First-principles data

intermetallic Sc3TaCo4 (P4/mmm), +1% biaxial strain in the (001) plane
functional: r²SCAN
unit-cell parameter a: 3.104 Å
unit-cell parameter c: 12.45 Å
density: 7.638 g cm⁻³
average nearest-neighbour interatomic distance: 2.643 Å
shortest Ta–X distance (X in the first shell): 2.583 Å
maximum distance from Ta to its first-shell neighbors: 2.583 Å